Computed values

Compound & Symmetry & System & Method & Remark & Result \\
\hline
B4 Fe5 Ni3 & Amm2, #38 & - & r2SCAN meta-GGA & - & lattice constant a 7.132 Å; lattice constant b 4.249 Å; lattice constant c 7.112 Å \\
Co4 Sc5 Sn1 & P4/mmm, #123 & (110) surface, film thickness 4.3 Å & DFT (PBEsol) & - & mean distance to the nearest neighbour 2.449 Å; distance between the film's outermost nuclei 2.560 Å; shortest distance between two atoms 2.353 Å \\
TaZn7 & Fm-3m & In substituting for Zn (next to 12 Zn), 1 in 28 & DFT (PBEsol) & - & density of states within about 0.4 eV of the Fermi level 0.337 states/eV per atom \\
C3 Si2 W1 & I$\bar{4}$m2, #119 & (100) surface, film thickness 4.7 Å & HSE06 hybrid DFT & doubtful: it includes the strain energy of another functional's geometry & surface energy 1.83 J/m² \\